Simulation summary

Crystal & Space group & Theory & Mean atomic volume of the structure optimised with a machine-learned potential and not with DFT [Å^3/atom] & MLIP formation energy (MLIP-relaxed structure, no DFT relaxation) [eV atom⁻¹] & Machine-learned force field energy above the hull of competing phases (MLFF-optimised geometry, not optimised by DFT) [meV/atom] \\
\hline
CuNiMoO5 & C2/c & a learned potential, on a structure that the potential relaxed and DFT didn't & 12.46 & -1.400 & 135 \\